## RuSn2 in I4/mcm
rSCAN results
theoretical E_gap: 0.00 eV

## hexagonal AlNiLa in No. 189
MACE-MPA-0 (machine-learned potential) results
volume per atom: 20.2 Å3/atom

## trigonal FeBaS2O8 in No. 164, -0.75% [0001] uniaxial strain
DFT (r2SCAN) results
maximum local spin moment: 3.594 μ_B
E(ε) − E(0): 0.151 meV/atom
uniaxial tensile stress (negative in compression): -0.443 GPa

## monoclinic Pd8SbP2 in No. 12, ε_biax = +1.5% in the (100) plane, all other strains zero
DFT (PBEsol) results
theoretical E_gap: 0.00 eV

## Nb3Mo3PbGe in R3, +2% uniaxial strain along [0001]
PET-OMat-S (machine-learned potential) results
E(ε) − E(0): 3.679 meV/atom
uniaxial tensile stress (negative in compression): 3.470 GPa

## tetragonal AlCo2Zr in No. 123, P4/mmm ordering, 33% unlike pairs
hybrid DFT (HSE06) results
remark: doubtful: it includes the strain energy of another functional's geometry
total energy with respect to the Fm-3m-ordered phase: 400.0 meV/atom

## orthorhombic KYSrSe3 in No. 63
PET-OMAD-S (machine-learned potential) results
softest optical mode frequency at q = 0 (negative if unstable): 40.26 cm^-1

## Pt3Cu7 in Cm
BEEF-vdW results
electronic density of states near the Fermi level (within about 0.2 eV): 0.410 states/eV per atom

## WMo2TaO8 in P2/m, +3.38% shear strain between [100] and [001]
DFT (r2SCAN) results
mean NN distance: 1.978 Å
shortest Ta–neighbor distance in the first coordination shell: 2.009 Å
maximum first-shell bond length around tantalum: 2.029 Å

## orthorhombic Pt2Nb3Hf3 in No. 25
r2SCAN+SOC results
heat of formation: -0.56 eV atom⁻¹

## C14H12Cl6Si2 in P-1, +1.5% biaxial strain in the (001) plane
r2SCAN+rVV10 results
theoretical min. direct gap: 4.501 eV

## MnPd3Co3Pt in P4mm
DFT (PBEsol) results
theoretical E_gap: 0.00 eV